Computed values

Formula, Space group, System, Theory, Electron-phonon interaction constant lambda, Electronic mean free path at T = 300 K [nm], experiment
ZrNiGeSi, Pmn21, -, DFT-r2SCAN, 0.310, 6.644, -
CaTi₂N₃, #71, -, DFT-r2SCAN, 0.369, 5.053, -
ordered LiMg₀.₅Cd₀.₅, #225, same cell size and shape as Li₂MgIn, DFT-PBEsol, 0.403, 12.10, -
Au, #225, -, DFT-r2SCAN, 0.211, 30.60, electron–phonon coupling constant 0.13 (femtosecond pump-probe reflectivity)
Li₂AuGe, #216, -, DFT-PBEsol, 0.479, 9.276, -
Au₅Cu, #47, -, DFT-PBEsol, 0.179, 32.19, -
TiV₂Au, #216, same cell size and shape as TiV₂Ir, DFT-r2SCAN, 0.519, 2.318, -
VMo, Cmm2, -, DFT-PBEsol, 0.406, 8.393, -
ZrGe, #63, -, DFT-PBEsol, 0.199, 13.07, -
ordered NiGe₀.₅Si₀.₅, #31, -, DFT-PBEsol, 0.218, 13.63, -
IrAl, #6, -, DFT-PBEsol, 0.362, 6.659, -
orthorhombic NiSi, #62, (001)-plane biaxial strain: +4.5%, DFT-r2SCAN, 0.245, 13.16, -
ordered Sr₀.₅Ba₀.₅, #221, -, DFT-r2SCAN, 0.220, 10.88, -
CaSrAgGa, #216, -, DFT-r2SCAN, 0.498, 4.963, -
Zr₃TaSi₄, #6, -, DFT-r2SCAN, 0.407, 6.545, -
NbVW, Imma, -, DFT-r2SCAN, 0.263, 11.73, -